Calculated properties

triclinic Mg$_3$Al$_2$Pb$_{10}$S$_{15}$ (P1, no. 1), near pair by DFT-PBEsol → shortest distance between the two Al atoms 3.849 Å
monoclinic Zr$_2$AlFe$_7$Au$_2$ (Pm, no. 6), dopants far apart by DFT (r2SCAN) → shortest distance between the two Al atoms 4.939 Å